First-principles data

An isolated 1.75 nm thick (100) slab of CoSi (space group P2₁3) (32-atomic-layer slab, both surfaces Co/Si-terminated and cut 0.87 Å above the next Co/Si layer, ordered O adlayer on the top surface at 5.2 atoms/nm²) was studied in r²SCAN (remark: not checked against measurements; magnetic here, unlike the bulk, perhaps spuriously), where its adsorption energy per O atom (against ½ O2, negative if bound, without zero-point energy) equals -2.85 eV. Within rev-vdW-DF2 on r²SCAN+rVV10 geometries, one triplet O2 molecule in ZrSiO₄ in non-crystalline form (most stable location in one simulation box, center-to-nearest-atom distance in undisturbed glass: 2.52 Å, shortest O···O contact: 2.63 Å) (remark: not checked against measurements; a learned potential made the glass; bonds of the glass change; the search can miss sites where the gas takes an electron or reacts) is found to have a solution energy (from the free gas, negative if bound) of 0.26 eV. a lone Na adatom on the H-terminated 4H-SiC(0001) surface, one H per top-layer Si was studied in rev-vdW-DF2 (remark: the same calculation in r2SCAN+rVV10 missed its lab check on metal adatoms), where its adsorption energy from the free atom (negative if bound) equals -0.253 eV. Within r²SCAN with a full core hole, a random O atom in a-InGaZnO₄ model prepared by cooling at 270 K/ps (in the absence of defects) (remark: such values missed their lab check; a learned potential made the glass) is found to have a centroid of the O K-edge absorption (over 528 to 548 eV, with 1 eV broadening, calibrated to ZnO's measured peak, mean over the 5 sites where it's bonded to 3 In and 1 Zn) of 538.20 eV, a centroid of the O K-edge absorption (over 528 to 548 eV, with 1 eV broadening, calibrated to ZnO's measured peak, mean over the 5 sites where it's bonded to 1 In and 2 Ga) of 538.56 eV, a centroid of the O K-edge absorption (over 528 to 548 eV, with 1 eV broadening, calibrated to ZnO's measured peak, mean over the 6 sites where it's bonded to 1 In, 1 Ga and 1 Zn) of 538.52 eV, a centroid of the O K-edge absorption (over 528 to 548 eV, with 1 eV broadening, calibrated to ZnO's measured peak, mean over the 7 sites where it's bonded to 1 In, 1 Ga and 2 Zn) of 538.57 eV and a centroid of the O K-edge absorption (over 528 to 548 eV, with 1 eV broadening, calibrated to ZnO's measured peak, mean over the 5 sites where it's bonded to 1 In and 3 Zn) of 538.53 eV. The mean line of the regular O atoms inside the amorphous SiO2 on the channel's upper face in a stack of HfO₂/SiO₂ dielectric stack on the (001) surface of Si₀.₅Ge₀.₅ constrained in plane to the Si lattice constant was studied in r²SCAN ΔSCF on HSE06 geometries (remark: one small model of the interface; the alloy is an ordered stand-in), where its core-level O 1s binding energy (from the valence band maximum of Si0.5Ge0.5, calibrated to one measured line) equals 532.81 eV. An ordered monolayer of the thiol C10H5F17S (R-SH → RS* + ½ H2, R = 1H,1H,2H,2H-perfluorodecyl) on Ni(111) (clean surface) (coverage 2.4 molecules nm⁻², 1 per surface cell) was studied in optB88-vdW on rev-vdW-DF2 geometries (remark: not checked against measurements; noisy by about 0.05 eV), where its work function of the uncoated surface equals 5.39 eV. Within transition-state theory on PBEsol with r²SCAN+rVV10's prefactor, a single Nb atom adsorbed at an A-type, square-microfaceted step of Al(111) (remark: the same calculation in r2SCAN+rVV10 missed its lab check on barriers; the adatom is metastable, as it's lower once it enters or rearranges the surface; functionals disagree on its spin) is found to have a rate per path of hopping along the step's foot (25 °C) of 560000 s⁻¹, a rate per path of hopping along the step's foot (100 °C) of 1.3e+07 s⁻¹, a rate per path of hopping along the step's foot (250 °C) of 4.6e+08 s⁻¹ and a rate per path of hopping along the step's foot (400 °C) of 3.3e+09 s⁻¹. The removal of one surface atom as PI3(g) on initially clean InP(110) after adsorption of 12.2 I atoms per nm² (periodic surface cell, 1.47 nm² in area) was studied in RPBE//r²SCAN+rVV10 (remark: not checked against measurements; a lower structure may exist; a rebuilt layer, which a real surface needn't reach; an upper bound), where its removal energy (at the easiest site found, with any ligands taken from the surface) equals -0.43 eV.